DFT results

Formula; Space group; Case; Functional; Remark; Result
silver fluoride Ag3F4; P63/m, hexagonal; -; r²SCAN; -; "mean on site force constant (Ag) 97 N/m; mean on site force constant (F) 49 N/m"
strontium calcium telluride Sr2CaTe3; P-3m1, trigonal; -; r2SCAN+rVV10; -; "mean phonon frequency (Sr) 109 cm-1; mean phonon frequency (Ca) 153 cm-1; mean phonon frequency (Te) 91 cm-1"
intermetallic Nb2FePdSn2; I-42d, tetragonal; -; r²SCAN; -; "electronic permittivity 24.5; ionic permittivity 15.8; refractive index 4.95; birefringence 0.030; reflectance below the gap 0.441; electronic polarisability 23.8 Å³ per formula unit"
titanium niobium carbide TiNbC2; P4/mmm, tetragonal; -; r²SCAN; -; phonon energy below which half of the resistivity at 77 K lies 22 meV
Y2Cu2O2TeS; P4mm, tetragonal; -; r²SCAN; without LO-TO splitting; highest zone-center phonon frequency 520 cm⁻¹
D03 Fe3Co; -; -; r²SCAN; -; "mean linear thermal expansion at 300 K 10.3 ppm/K; mean linear thermal expansion from 300 to 1000 K 11.4 ppm/K; fully quasi harmonic thermal expansion at 300 K 10.9 ppm/K; electrons part of thermal expansion 0.2 ppm/K; mean Gruneisen parameter at 300 K 1.80; thermal pressure at 300 K 5.9 MPa/K"
Ba3Hf2ZrO9; P-3m1; at 300 K; r²SCAN; -; "frequency below which heat is carried in 100 nm grains (50%) 120 cm-1; frequency below which heat is carried in 100 nm grains (90%) 303 cm-1"
ThCN; C2/m; holes; HSE06+SOC; -; "Seebeck coefficient at 300 K (doping 1e+18 per cm³) 620 μV/K; Seebeck coefficient at 300 K (doping 1e+19 per cm³) 422 μV/K; Seebeck coefficient at 300 K (doping 1e+20 per cm³) 224 μV/K; Seebeck coefficient at 300 K (doping 1e+21 per cm³) 51 μV/K"